First-principles data

| formula | space group | case | method | incompressibility [GPa] | lab value |
|---|---|---|---|---|---|
| GeSnSSe | P4/mmm, tetragonal | - | MACE-MPA-0 (machine-learned potential) | 59 | - |
| half-Heusler ScAuSn | F-43m | - | r2SCAN | 101 | - |
| SrFeCO₂ | P4/mmm, tetragonal | ferromagnetically ordered | PBE | 124 | - |
| half-Heusler YPdSb | F-43m | - | r2SCAN | 96 | - |
| tantalum gallium boride (TaGaB₄) | Pmmm, orthorhombic | - | PBE | 218 | - |
| cobalt nickel telluride (Co₃NiTe₄) | P2/m, monoclinic | - | MACE-MPA-0 (machine-learned potential) | 89 | - |
| magnesium zinc selenide (Mg₃Zn₂Se₅) | Immm, orthorhombic | - | MACE-MPA-0 (machine-learned potential) | 65 | - |
| MoGa7 | Fm-3m | - | PET-OMat-S (machine-learned potential) | 88 | - |
| In₃PAsSb | P3m1, trigonal | - | PBEsol | 53 | - |
| Ta4Co7Ni | C2/m | - | PET-OMat-S (machine-learned potential) | 216 | - |
| PdNi₃Ge₂Si₂ | Pm, monoclinic | - | PET-OMat-S (machine-learned potential) | 141 | - |
| rock-salt germanium monosulfide | - | - | optB88-vdW | 62 | GeS (alpha-SnS type, Pnma): bulk modulus 40.7 GPa |
| W-Mo-Ni-Pt compound WMo₃Ni₂Pt₂ | Pmm2, orthorhombic | - | PET-OMat-S (machine-learned potential) | 249 | - |
| Hg4SeTe2S | Aem2 | - | Stillinger-Weber (force field) | 50 | - |
| RuCo3Si8 | C2/m | - | GFN1-xTB (tight binding) | 162 | - |
| lanthanum scandium nitride (LaSc₂N₃) | P-3m1, trigonal | - | MACE-MPA-0 (machine-learned potential) | 166 | - |